Computed values

The reaction O-WF5* + MeOH → O-WF4(OMe)* + HF (co-reactant's ligand exchange; following O-H* + WF6 → O-WF5* + HF; the grafted W is bonded to one O of the surface) on (101) surface of α-cristobalite SiO2 with 4.9 Q³ silanols per nm² (1.63 nm² cell) was studied in r2SCAN+rVV10, where its equilibrium length of the product's newly created W-O bond equals 1.81 angstrom and its equilibrium length of the product's newly created H-O bond equals 0.97 angstrom.
Se on O's site in monoclinic HfO2 in P21/c (charge -1, spin 1/2, on the O site with 3 Hf at a mean 2.08 Å, about C1 symmetry, nucleus: Hf with 7 O at 2.05 to 2.27 Å, 5.53 Å from the atom with the most spin) was studied in DD-PBE0 on HSE06 geometries (remark: hardly checked against measurements for such a metal; the orbital term is left out, and may be large; the isotropic part lacks core polarization), where its isotropic component of the ¹⁷⁷Hf hyperfine tensor equals 11.1 MHz and its ¹⁷⁷Hf dipolar HFC A_dip (A∥ = A_iso + 2A_dip) equals -0.29 MHz.